Simulation summary

crystal, symmetry, functional, remark, result
PtPdMg, Pnma, r²SCAN, -, unscreened plasma frequency 4.17 eV; square root of the mean-square Fermi velocity 5.66 ×10⁵ m/s; product of resistivity and mean free path 17.3 ×10⁻¹⁶ Ω m²; minimum plasma frequency 3.84 eV; maximum plasma frequency 4.54 eV; product of bulk resistivity and mean free path (ρ0λ) along the optimal axis 15.0 ×10⁻¹⁶ Ω m²
CuMn5(PO4)4, P21, r2SCAN+U, -, per-atom electron population of the occupied Cu(3d) states 9.2; barycentre of the filled part of the Cu 3d band referenced to the valence band edge Ev -2.62 eV; per-atom electron population of the occupied Mn(3d) states 5.2; barycentre of the filled part of the Mn 3d band referenced to the valence band edge Ev -2.57 eV; per-atom electron population of the occupied P(3p) states 1.0; barycentre of the filled part of the P 3p band referenced to the valence band edge Ev -6.57 eV
LaAsSe, Pnma, HSE06, -, theoretical band gap Eg 0.0 eV
AlMg2NaS4, I-42m, r²SCAN, -, "in-plane (ab) hole effective mass 2.9 m_0; c-axis hole mass mh,c 3.7 m_0"
Y2Ni3Cu, P63/mmc, r²SCAN, -, interband ε2 at 3 eV 13; interband ε2 at 5 eV 6.0
ScCoPdGa, F-43m, r²SCAN, "metallic, and in good metals electrons carry most of the heat", "bulk-to-shear modulus ratio 2.20; longitudinal speed of sound 5.24 km s⁻¹; transverse acoustic velocity 2.79 km s⁻¹; mean sound speed 3.11 km s⁻¹; characteristic Debye temperature Θ 377 K; κL,min 1.0 W m⁻¹ K⁻¹"
SrLa2P, R3m, r2SCAN+rVV10, -, interband ε2 at 3 eV 5.9; interband ε2 at 5 eV 4.9
Hf2ZrCu6, P6/mmm, r²SCAN, -, DOS(EF) 0.40 per eV per atom